Calculated properties

| crystal | space group | case | theory | remark | result |
|---|---|---|---|---|---|
| Ga3Te2S | P-3m1 | P3m1 ordering, 17% unlike pairs | WC | doubtful: it includes the strain energy of another functional's geometry | ΔHf -0.3 eV per atom |
| AuZn2Ga2 intermetallic | Ccc2 | - | MACE-MPA-0 (machine-learned potential) | doubtful: it relaxed to a cell whose proportions differ from the given one's by over 8% | volume per atom 18 Å3/atom |
| TaNb3Se8 | P2/m | +1% biaxial strain in the (100) plane | GGA-PBEsol | - | volume per atom 22 Å3/atom |
| W4Mo intermetallic | R-3m | - | EAM (force field) | - | volume per atom 16 Å3/atom |